Computed values

Calculations on the Ba2 Nb15 O32 (0001) surface in R3̄ with RPBE yield an adsorption energy of H by RPBE of -0.99 eV, an adsorption energy of S by RPBE of -1.66 eV and an adsorption energy of H less that of S by RPBE of 0.67 eV.

With r2SCAN, we obtain for PuPt5 in P6/mmm a volume of 18 Å³/atom.

With r²SCAN+rVV10, we obtain for the (211) surface of PdIn2 in Fm-3m a surface energy of 1.1 J/m2.

Calculations on Bi1 Sc2 Se1 in P6̄m2 with r2SCAN yield a volume of 24 Å³/atom.